First-principles data

Task: estimate the hybrid DFT (HSE06) result for substitutional F at the O site in low-density amorphous InGaZnO4 (ρ = 5.53 g/cm³) (fourfold O site in the pristine host, with Zn at 1.98 Å and In at 2.15, 2.40 and 2.40 Å) (remark: a learned potential made the glass; not checked against measurements; one site in one model).
Answer: reaction energy for filling the oxygen vacancy with ½F2 (charge state 0 → +1, Fermi level at the CBM, negative if favorable) -4.06 eV and reaction energy for filling the oxygen vacancy with ½F2 (charge state +2 → +1, Fermi level at the CBM, negative if favorable) -3.96 eV